DFT results

| compound | space group | functional | result |
|---|---|---|---|
| Rb2Cu2AuBr6 | C2/m | r2SCAN+rVV10 | interband ε2 (0.5 eV) 1.6; interband ε2 (0.75 eV) 3.8; interband ε2 (1 eV) 2.2; interband ε2 (1.25 eV) 1.2; interband ε2 (1.5 eV) 1.1; interband ε2 (2 eV) 1.3 |
| LiYSc4S8 | R3m | r²SCAN | formation energy -2.13 eV/atom |